Q: What does DFT-r2SCAN give for wurtzite-derived ZnTiN$_{2}$?
A: The a is 5.660 Å, the cell parameter along the b axis is 6.534 Å, the c lattice constant is 5.196 Å, the ρ$_{calc}$ is 4.883 g/cm3 and the mean nearest-neighbour (NN) spacing is 1.951 Å.